Bi2TaSbO8 (space group Immm)
functional: PBE
crystallographic density Dx: 8.015 g/cm^3
average nearest-neighbor distance: 2.052 angstrom
lattice constant a: 6.594 angstrom
b lattice parameter: 7.212 angstrom
length of lattice vector c: 7.395 angstrom
mean interatomic distance between antimony and its 6 nearest neighbouring atoms: 2.060 angstrom

ordered MgS0.5Se0.5 (space group R3m), In_Mg center (next to 3 S and 1 Se), substitution level 1/14
functional: LAK
remark: doubtful: it includes the strain energy of another functional's geometry
energy of substitution: 2.5 eV

galena (PbS) (space group Fm-3m), neutral S vacancy, 54-atom cell, S-rich
functional: PET-OMat-S (machine-learned potential)
ΔEf: 2.2 eV

Al2PAs (space group P-4m2), (100) surface, 9.9 Å film
functional: PBE
CBM depth below vacuum: 4.6 eV

Al2O3 (space group R-3), neutral H_i center, O-rich environment, 40 atoms per supercell
functional: MACE-MPA-0 (machine-learned potential)
ΔEf: 1.0 eV

CrCo (space group P4/mmm)
functional: MACE-MPA-0 (machine-learned potential)
volume per atom: 11 Å³/atom

ordered Ta0.25Nb0.75C (space group C2/m), H_C center (next to 4 Nb and 2 Ta), 12.5% H-doped
functional: PBEsol
N(E) within ~0.4 eV of EF: 0.353 states/eV per atom

Ga3P2As (space group Cm), neutral P-on-As antisite (site 2 of 2), 36-atom cell, from the pure elements
functional: PET-OMat-S (machine-learned potential)
ΔEf: -0.2 eV

ordered Cd0.5Hg0.5Te(11-20) surface (space group P3m1), 9.2 Å thick film
functional: HSE06
computed Eg (direct): 1.819 eV

Sc4AlInN6 (space group Pm)
functional: PBEsol
remark: doubtful
⟨ε∞⟩: 9.214

Mg2CdZnO4 (space group Pmm2)
functional: PBEsol
volume per atom: 10 Å³/atom

ordered PtGe0.5Si0.5(100) surface (space group Pmma), 9.8 Å thick film
functional: PBEsol
remark: doubtful
electron work function: 4.9 eV

AuCuGe2(10-10) surface (space group P-3m1), 6.9 Å thick film
functional: PET-OMAD-S (machine-learned potential)
surface energy per unit area: 0.8 J/m2

HgGeNAs(11-20) surface (space group P3m1), 5.8 Å thick film
functional: TPSS
ionization potential (IP): 4.8 eV

rock-salt AgCl(001) surface (space group Fm-3m), 14.0 Å thick film
functional: PBEsol
CBM depth below vacuum: 4.7 eV
experimental value: AgCl (Fm-3m): electron affinity = 3 eV

delafossite CuInO2 (space group R-3m), (10-10) surface, 3.9 Å film
functional: PBE
surface energy per unit area: 1.1 J/m2

Ge2BiSb3Se8 (space group Cm)
functional: r2SCAN
remark: doubtful: it includes the strain energy of another functional's geometry
formation energy from the elements: -0.2 eV per atom

AlAs (space group Pa-3), neutral As_Al center, Al-rich environment, 32 atoms per supercell
functional: r2SCAN
remark: doubtful: it includes the strain energy of another functional's geometry
ΔEf: 2.6 eV

ordered Mg1.5Zn0.5In (space group P-62m), neutral H_i center, simulation box of 36 atoms
functional: r2SCAN+SOC
N(E) within ~0.4 eV of EF: 0.381 states/eV per atom

NbWS4 (space group P-6m2)
functional: PBE
N(E) within ~0.4 eV of EF: 0.358 states/eV per atom

Sn3V2O8 (space group C2), isolated sheet, layer count 2
functional: rev-vdW-DF2
directional harmonic mean hole mass ⟨1/mh*⟩⁻¹: 1.304 m0

TiWAl(001) surface (space group Fmm2), 14.0 Å thick film
functional: PBEsol
average nearest-neighbor distance: 2.653 angstrom
film thickness measured between the outermost atomic centers: 12.10 angstrom
minimum nearest-neighbour distance: 2.497 angstrom

SrPbTi2O6 (space group Amm2)
functional: PBE
computed widest band gap in the vicinity of the Fermi level: 1.593 eV
computed HOMO-LUMO gap: 1.593 eV
experimental value: Pb0.5Sr0.5TiO3 (alloy): optical gap = 3.55 eV (film)

SrTiO3 (space group Amm2), neutral V_O center (5-fold site), simulation box of 30 atoms
functional: PBE
computed HOMO-LUMO gap: 0.000 eV